DFT results

| crystal | method | remark | energy relative to the P63mc (form 1) phase [meV/atom] |
|---|---|---|---|
| 15R-zinc(II) sulfide | LDA | doubtful: it includes the strain energy of another functional's geometry | -0.39 |